Calculated properties

Formula & Theory & Remark & Result \\
\hline
the gas-phase reaction WCl4 + H2 → WHCl3 + HCl & PBE0-D3(BJ) & not checked against measurements & ΔH$_{rxn}$ at 298 K 94.7 kJ mol⁻¹; molar reaction entropy Δ_rS_m at 298 K and 1 bar 39 J/(mol K) \\
metathesis reaction AlH(CH$_{3}$)$_{2}$ + AlI$_{3}$ → Al(CH$_{3}$)$_{2}$I + AlHI$_{2}$ in the gas phase & CCSD(T)//ωB97X-D3(BJ) & not checked against measurements & Δ$_{r}$H(298 K) -20.5 kJ mol⁻¹ \\